With PBEsol ΔSCF on r2SCAN+rVV10 geometries, we obtain for a C atom (bonded to 3 F and C; one of 2 alike) of intact adsorbed hexafluoroacetylacetone (enol) on bare monoclinic HfO2(-111) (coverage 0.76 per nm²) (remark: not checked against measurements; at best metastable, as a reacted form is lower) a ΔBE(C 1s) relative to the C bonded to 3 F and C in gaseous hfacH, average of 2 such atoms of -1.32 eV.
Calculations on a C atom (in a molecule with no bond to the surface; bonded to 3 H and C; 2.9 Å above the adsorbate-free surface's top heavy atom) of intact adsorbed (3-aminopropyl)triethoxysilane on a-SiO2 (4.1 OH/nm²) (surface concentration Γ = 0.69 nm⁻²) with PBEsol ΔSCF on r2SCAN+rVV10 geometries (remark: not checked against measurements; one small patch, and a learned potential made the glass; the surface is metastable, as it has a lower form) yield a core-level C 1s binding-energy shift (relative to C bonded to 3 H and C in gaseous APTES) of 0.80 eV.